- Ag$_{4}$Cu (001) surface (Cmcm), film 4.0 angstroms in thickness: PET-MAD-S 1.6 (machine-learned potential) surface energy 1.1 J/m2
- FeCo$_{2}$Pt$_{5}$Ni$_{2}$ (110) surface (P2/m), film 6.9 angstroms in thickness: DFT-r2SCAN work function 4.9 eV
- Hf$_{2}$ZrTiN$_{2}$ (010) surface (Amm2), film 7.5 angstroms in thickness: DFT-HSE06 calculated band gap 0.0 eV
- double perovskite Sr$_{2}$CuWO$_{6}$ (100) surface, film 5.4 angstroms in thickness: DFT-r2SCAN magnetic moment 0.1 μB/atom
- Ti3IrO (Cmcm), (110) surface, 8.6 Å film: DFT-r2SCAN (remark: doubtful: the cells may differ in a second way, such as a distortion that only some of them made, so their differences needn't come from the stated change) surface energy 2.2 J/m2
- Co6GaAl5 (Cmmm), (010) surface, 18.0 Å film: DFT-PBEsol surface energy 2.4 J/m2
- Cu$_{2}$SnTe$_{3}$ (100) surface (Imm2), film 8.6 angstroms in thickness: DFT (LDA) (remark: doubtful: it includes the strain energy of another functional's geometry) surface energy 0.5 J/m2
- Y$_{6}$ScAlN$_{8}$ (P2/m), neutral N vacancy defect (site 4 of 4), 32-atom supercell: OFR2 calculated widest gap near the Fermi level 0.455 eV, calculated gap between filled and empty levels 0.000 eV
- InHBr (C2/m), (001) surface, 17.9 Å film: DFT-PBEsol distance between the film's outermost nuclei 15.93 Å, shortest distance between two atoms 0.763 Å
- Mg2Hf2Zn3Cd (Fmmm): DFT-r2SCAN density of states within about 0.4 eV of the Fermi level 0.363 states/eV per atom, energy of mixing from MgHfZn2 and MgHfCd2 in the P4/mmm structure 26.47 meV/atom
- Pt$_{4}$In (C2/c), Cd replacing In, sublattice concentration 1/6: optB88-vdW density of states within about 0.4 eV of the Fermi level 0.651 states/eV per atom
- Cd$_{2}$SeTe (010) surface (Pmn2$_{1}$), film 8.9 angstroms in thickness: DFT-r2SCAN mean distance to the nearest neighbour 2.677 Å, distance between the film's outermost nuclei 7.175 Å, shortest distance between two atoms 2.609 Å
- Hf2Zr7 (P-62m), Nb substituting for Hf, 1 in 6: DFT-HSE06 substitution energy 0.4 eV
- GaAlBi2 (R3m): DFT-PBEsol volume 32 Å³/atom
- zincblende BePo (110) surface, film 12.3 angstroms in thickness: DFT-PBEsol surface energy 0.4 J/m2
- La$_{2}$NiCuGe$_{2}$ (11-20) surface (P-6m2), film 8.3 angstroms in thickness: DFT (LDA) work function 3.8 eV